Computed values

tetragonal NbRu5Ge4 (No. 123) | HSEsol | electronic DOS in a window of about ±0.2 eV centered on the Fermi energy: 0.319 states/eV per atom
SrYAgSe3 (Cmcm) | LDA (remark: doubtful: it includes the strain energy of another functional's geometry) | ΔE_f: -1.61 eV atom⁻¹
tetragonal IrGa4Al (No. 140), biaxial ε_∥ = -3.6%, (001) plane | HSE | volume: 16.0 A^3/atom
Z phase (NbCrN), uniaxial [110] strain of +1%, laterally clamped | PBEsol+DMFT | maximum dynamically screened moment of a d shell in the paramagnetic state: 0.136 Bohr magnetons | largest instantaneous d-shell magnetic moment: 1.921 Bohr magnetons | quasiparticle mass renormalization: 1.228
Ge2Bi2S5 (P3m1), P3m1 order with 43% unlike pairs | r²SCAN+rVV10 | mass density: 5.693 g/cm3 | mean distance to the closest neighbouring atom: 2.665 angstrom
MoRu2 (C2/m) | AM05 | volume: 14.0 A^3/atom
rhombohedral ordered Ti0.5Hf0.5N (No. 166) | r²SCAN | volume: 10.6 A^3/atom
Li6Bi2SC4O16 (Fd-3) | HSE | calculated energy gap: 0.00 eV
cubic AgBC4N4 (No. 215), biaxial ε_∥ = -0.8%, (001) plane | GGA-PBEsol | strong-absorption onset (α = 10 μm⁻¹): 4.177 eV | reflectivity at 589 nm: 8.043 % | index of refraction n for 589 nm light: 1.792 | imaginary part of the refractive index at 589 nm: 0.000 | index of refraction n for 193 nm light: 2.064 | imaginary part of the refractive index at 193 nm: 0.128
Hf3Nb3N4O6 (Amm2) | MS-B86bl (remark: doubtful: the average over energy may be far from the value at the Fermi level itself, and can even change the other way) | electronic DOS in a window of about ±0.4 eV centered on the Fermi energy: 0.267 states/eV per atom
hexagonal PF3 (No. 173) | DD-r²SCANH | calculated minimum direct band gap: 11.01 eV
trigonal W2MoVTe8 (No. 156), (0001) plane strained biaxially by +1.5%, remaining dimensions unchanged | MS0 | net magnetization: 0.08 μB per atom
monoclinic PNO2F6 (No. 12), at a pressure of 0.5 GPa | r²SCAN+D3(BJ) (remark: doubtful) | hole effective mass (harmonic mean over directions): 8.367 m_0
rhombohedral Bi3InS6 (No. 166), R-3m ordered phase, 17% dissimilar pairs | PET-OMat-S+D3(BJ) (machine-learned potential) | compression modulus: 36 GPa
In2Ga4Te5Se (Cm), +3% biaxial strain in the (010) plane, other dimensions held | r²SCAN+D3(BJ) | calculated energy gap: 1.17 eV
rhombohedral In3Ga4NAs6 (No. 160) | r²SCAN | mass density: 5.474 g/cm3 | mean distance to the closest neighbouring atom: 2.417 angstrom | lattice constant a: 4.046 angstrom | c-axis length: 69.77 angstrom | N-site bond length averaged over the 4 nearest neighbours: 2.323 angstrom